Calculations on CsBiTe2 (space group R-3m) with r2SCAN+rVV10 yield a density of 6.14 g/cm³, an energy above competing phases of -25 meV/atom and a cohesive energy of 2.83 eV/atom.

Calculations on NNbOSr (space group P6<sub>3</sub>mc) with r²SCAN yield a density of 6.74 g/cm³, an energy above competing phases of 349 meV/atom and a cohesive energy of 5.77 eV/atom.

With r²SCAN, we obtain for AlFeRuTa (space group P4/nmm) a density of 11.13 g/cm³, an energy above competing phases of 23 meV/atom and a cohesive energy of 6.17 eV/atom.

Calculations on BiIMgSr (space group P-3m1) with r2SCAN+rVV10 yield a density of 5.05 g/cm³, an energy above competing phases of 9 meV/atom and a cohesive energy of 3.13 eV/atom.